First-principles data

rhombohedral Sc2GeTe (R3m, rhombohedral) by r2SCAN → mean atomic volume 23.6 Å^3/atom
orthorhombic LiPaUSe4 (Imma, orthorhombic) by r²SCAN+rVV10 → mean atomic volume 29.5 Å^3/atom
tetragonal Pd8In2P (P4/mmm, tetragonal) by r2SCAN → mean atomic volume 15.7 Å^3/atom
Sr2PdAlO6 (I4/m) by r2SCAN → mean atomic volume 11.5 Å^3/atom
trigonal Li6Ce2UN6 (P-31m, trigonal) by r2SCAN → mean atomic volume 12.0 Å^3/atom
trigonal PrAl2Si2 (P-3m1, trigonal) by r2SCAN → mean atomic volume 21.3 Å^3/atom
tetragonal Ba2RhIrSi2 (P-4m2, tetragonal) by r²SCAN+rVV10 → mean atomic volume 27.6 Å^3/atom
cubic V2W (Fd-3m, cubic) by r2SCAN → mean atomic volume 14.1 Å^3/atom
Ti3FeRh4 (C2/m) by r2SCAN → mean atomic volume 14.3 Å^3/atom
orthorhombic CsLiCdP2O7 (Pmc2_1, orthorhombic) by r2SCAN → mean atomic volume 15.0 Å^3/atom
monoclinic Y2Sc3Sn4 (P2_1/c, monoclinic) by r2SCAN → mean atomic volume 25.2 Å^3/atom
Ba2Zn3Sn4Ge (P-4m2) by r2SCAN → mean atomic volume 26.2 Å^3/atom